Within PET-OMat-S (machine-learned potential), rhombohedral Al4Hf2C5 (aluminum hafnium carbide) (space group R-3m) is found to have an energy of formation of -0.45 eV/atom. LiPdSi2 (space group Cmcm) was studied in optB88-vdW, where its energy of formation equals -0.21 eV/atom. Within MACE-MPA-0 (machine-learned potential), InAl4As4Sb (space group Imm2) is found to have an energy of formation of -0.35 eV/atom. Within PW91, tetragonal Rb3NbSe4 (rubidium niobium selenide) (space group I-42m) (remark: doubtful: it includes the strain energy of another functional's geometry) is found to have an energy of formation of -1.09 eV/atom. Within PBE+U, LiV3Zn2O8 (space group C2/m) is found to have an energy of formation of -2.32 eV/atom. Cd2SSe (space group Cm) was studied in PBEsol, where its energy of formation equals -0.58 eV/atom. Within PBE, trigonal Nb2Ge (niobium germanide) (space group P-3m1) (remark: doubtful: it includes the strain energy of another functional's geometry) is found to have an energy of formation of 0.01 eV/atom. trigonal InAl2As2Sb (space group P3m1) was studied in PBEsol, where its energy of formation equals -0.21 eV/atom. Within LAK, orthorhombic ordered Hf0.75Zr0.25Se2 (space group Pmm2) (remark: doubtful: it includes the strain energy of another functional's geometry) is found to have an energy of formation of -1.09 eV/atom. Within PET-OMat-S (machine-learned potential), cubic Pd-Au compound PdAu7 (space group Fm-3m) is found to have an energy of formation of -0.05 eV/atom. Within PET-OMAD-S (machine-learned potential), tetragonal ordered Sn0.5Ge0.5S2 (space group I-4) is found to have an energy of formation of -0.33 eV/atom. Within vdW-DF-C09, cubic CsLaFeTaO6 (space group F-43m) (remark: doubtful: it includes the strain energy of another functional's geometry) is found to have an energy of formation of -2.65 eV/atom. Zn2NBr (space group P3m1) was studied in PET-OMAD-S+D3(BJ) (machine-learned potential), where its energy of formation equals -0.27 eV/atom. Within TPSS, TaAlN2 (space group P-6) (remark: doubtful: it includes the strain energy of another functional's geometry) is found to have an energy of formation of -0.77 eV/atom. monoclinic HfMo3N4 (hafnium molybdenum nitride) (space group C2/m) was studied in MACE-MPA-0 (machine-learned potential), where its energy of formation equals -0.59 eV/atom. rhombohedral ordered GaP0.5As0.5 (space group R3m) was studied in SevenNet-0 (machine-learned potential), where its energy of formation equals -0.38 eV/atom.